DFT results

At the r2SCAN with HSE06 band edges level, the Co_Al defect in yttrium aluminum nitride YAl3N4 (Cm, #8) (an ordered alloy, on the 2a site with 4 N neighbours at a mean 1.96 Å) (remark: less sure for a partly filled d or f shell; a charge may not be stable; the host's gap may be too narrow; this method missed its lab check) shows a transition level above valence band (-1/-2) of 3.56 eV and a transition level below conduction band (-1/-2) of 0.15 eV.

According to PBE0-D3(BJ), the gas-phase reaction [AlCl2(NEt2)]2 → 2 AlCl2(NEt2) (remark: not checked against measurements) has a dissociation enthalpy at 298 K of 280.4 kJ/mol and a reaction entropy at 298 K and 1 bar of 242 J/(mol K).